Calculated properties

PBEsol+DMFT at 600 K with a fixed double counting run on triiron silicide (Fe3Si) in Pm-3n, No. 223, double counting: fixed, bands: pbesol, kelvin: 600 finished: magnetic-ion PDOS normalized to the total DOS at the poorer DMFT gap edge (0 when the gap is absent or determined by a wide band) = 0.00 %, DMFT average long-lived local moment per Fe atom = 1.41 μ_B
r²SCAN+rVV10 run on Bi3InTe6 in P3m1 finished: density ρ = 7.03 g/cm3, signed distance to the hull of all other phases (positive above) = 15 meV per atom, atomisation energy per atom = 2.82 eV atom⁻¹
r2SCAN run on IrCu2Ag in P-3m1, No. 164, non-spin-polarized finished: formation energy from the elements = 0.07 eV atom⁻¹
HSE06 run on Pt12(BF4)(PO4)(SO4)10 in P2, No. 3 finished: calculated bandgap energy = 1.50 eV
r²SCAN+rVV10 run on Pt2TeSe4 in P21/m, No. 11 finished: atomic volume = 22.9 A^3/atom
r2SCAN run on MgHfIrAl in F-43m, No. 216 finished: net magnetization = 0.00 μ_B/atom
r2SCAN run on Cr3Mo3N5 in Cm finished: energy by which FM order is favored over the best competing order = -187 meV per magnetic atom
HSE06 without dispersion (on r²SCAN+rVV10's structures) run on zinc disulfide (ZnS2) in P63/mmc, No. 194, scheme: MBD-FI, parts: layers finished: HSE06 exfoliation energy without dispersion correction = -0.2 meV/Å^2
r²SCAN+rVV10 run on GaNbMoO7 in P-1 finished: density ρ = 5.40 g/cm3, signed distance to the hull of all other phases (positive above) = 17 meV per atom, atomisation energy per atom = 5.97 eV atom⁻¹
r2SCAN run on Pd8Si in C2/m, No. 12 (remark: the magnetic order is undecided) finished: net magnetization = 0.08 μ_B/atom
r²SCAN+U run on Sr2CuTaO6 in R-3, No. 148 finished: atomic volume = 12.2 A^3/atom
r2SCAN run on NiIr5 in Pmmn, No. 59 (remark: the magnetic order is undecided) finished: largest atomic magnetic moment = 0.30 μ_B, μ_0M = 0.00 T, absolute value of the spin polarization at E_F = 0.00 %, energy by which FM order is favored over the best competing order = -1 meV per magnetic atom
r2SCAN run on Zr3Rh2In3 (11-20) in P-62m, No. 189 finished: E_surf = 1.59 J m-2
r²SCAN+U run on Cu3Os4O12 in C2/m finished: atomic volume = 12.6 A^3/atom
r²SCAN+rVV10 run on Hf2MoO7 in P21/c finished: calculated bandgap energy = 2.51 eV
r²SCAN+rVV10 run on Mg3Sb2As4 in P-3m1, No. 164 finished: atomic volume = 23.4 A^3/atom
r2SCAN run on YScO2 in R-3m, No. 166 finished: elastic shear modulus = 55 GPa, modulus of elasticity in tension = 145 GPa
r2SCAN run on NbMnAuSnSi in P21/m, No. 11 finished: formation energy from the elements = -0.34 eV atom⁻¹
r²SCAN+rVV10 run on CsTl3Cd6Te8 (01-12) in P-3m1, No. 164 (remark: perhaps lowered by a distortion) finished: E_surf = 0.33 J m-2
r2SCAN run on Y2MoO6 in C2/c, No. 15, non-spin-polarized finished: formation energy from the elements = -3.21 eV atom⁻¹
r2SCAN run on AlSeF7 in P3 finished: atomic volume = 15.8 A^3/atom
r²SCAN+U run on Ca4Ni3CoSi8O24 in P2, No. 3 finished: density ρ = 3.79 g/cm3, signed distance to the hull of all other phases (positive above) = 0 meV per atom
r²SCAN+rVV10 run on Tl2Hg3Te4 in C2/c, No. 15 finished: density ρ = 8.72 g/cm3, signed distance to the hull of all other phases (positive above) = -18 meV per atom, atomisation energy per atom = 2.12 eV atom⁻¹
r2SCAN run on Cu5AlSi in C2/m, No. 12 finished: atomic volume = 12.2 A^3/atom
r2SCAN run on Bi3Th4PaO15 (10-14) in R3m, No. 160 finished: E_surf = 0.86 J m-2
r2SCAN run on Ni2SnO4 in Fd-3m, No. 227 finished: calculated bandgap energy = 0.81 eV
r2SCAN run on Cu3MoO6 in P-1, No. 2 finished: atomic volume = 11.7 A^3/atom
r²SCAN+rVV10 run on Pd5As3 in C2/c, No. 15 finished: formation energy from the elements = -0.30 eV atom⁻¹
r2SCAN run on MgAl4Sb5 in I-4, No. 82 finished: formation energy from the elements = -0.22 eV atom⁻¹
r²SCAN+U run on IrMoO6 in R-3, No. 148 finished: formation energy from the elements = -1.24 eV atom⁻¹
r²SCAN+rVV10 run on KMgSb in P4/nmm, No. 129 finished: elastic shear modulus = 16 GPa, modulus of elasticity in tension = 41 GPa
r2SCAN run on vanadium dioxide fluoride (VO2F) in P21/c, No. 14 finished: formation energy from the elements = -2.62 eV atom⁻¹